First-principles data

Ga substituting for Al in BaLaAl2Ge2 (P-3m1) (1 in 8) was studied in HSE06 hybrid DFT, where its average DOS within approximately ±0.4 eV of the Fermi level equals 0.353 states/eV per atom.